According to revPBE, a (001) film of cadmium oxide (about 12 Å thick, with Mg for the outermost Cd) has a calculated bandgap energy of 0.62 eV.
According to LDA, monoclinic La3YSc4O12 (space group Pm, No. 6) (remark: doubtful: it includes the strain energy of another functional's geometry) has an E_form of -3.87 eV/atom.
At the PET-OMat-S (machine-learned potential) level, a (010)-oriented surface of orthorhombic zirconium cobalt hydride (space group Cmcm, No. 63) (10.3 Å film) shows a surface energy of 1.82 J/m².
At the PBEsol level, a (110) film of TiFeSb (about 8 Å thick, with Zn for the outermost Ti) shows a magnetic moment per atom of 0.16 μB per atom.
At the LDA level, a (010)-oriented surface of orthorhombic PbGeSSe (space group Pmn21, No. 31) (11.5 Å film) (remark: doubtful: it includes the strain energy of another functional's geometry) shows a surface energy of 0.22 J/m².
According to PBE, a neutral As vacancy defect (VAs) (site 2 of 3) in monoclinic ordered BeSiAs1.5P0.5 (space group Pm, No. 6) (32-atom cell) has a D(E) averaged from about 0.4 eV below to about 0.4 eV above EF of 0.122 states/eV per atom.
At the HSE03 level, a neutral Mo vacancy defect (VMo) in hexagonal ordered W0.5Mo0.5S2 (space group P-6m2, No. 187) (under +3% of biaxial strain in the (0001) plane, 24-atom cell) (remark: doubtful: the moment doesn't fit the electron count, so bands are partly filled on this k-mesh) shows a calculated energy gap between occupied and unoccupied states of 0.000 eV, a total spin moment ms of the cell of 1.5 μB and a largest local spin magnetic moment μ_spin of 0.189 μB.
At the rev-vdW-DF2 level, hexagonal NbMoS2Se2 (space group P-6m2, No. 187) shows an a of 3.314 Å and a cell length c of 12.49 Å.
At the PW91 level, the (110) surface of Ta2NbRu3 (space group P4/mmm) (6.5 Å film) (remark: doubtful: it includes the strain energy of another functional's geometry) shows a surface energy of 2.39 J/m².
According to PBE, a (11-20)-oriented surface of trigonal ordered MgS0.5Se0.5 (space group P3m1, No. 156) (4.1 Å film) has an average nearest-neighbor distance of 2.452 Å, a distance between the top and bottom atomic planes of the slab of 2.591 Å and a shortest nearest-neighbor distance of 2.340 Å.
At the HSE06 level, BeZn3S3Te (space group R3m) shows a calculated bandgap energy of 1.43 eV.
At the r2SCAN+D3(BJ) level, a neutral S vacancy (next to 3 In and 1 Zn) in rhombohedral ZnIn2S4 (space group R3m) (28-atom cell) shows a mean outward displacement of first-shell atoms from the defect site of -0.052 Å and a max. displacement of host atoms of 1.461 Å.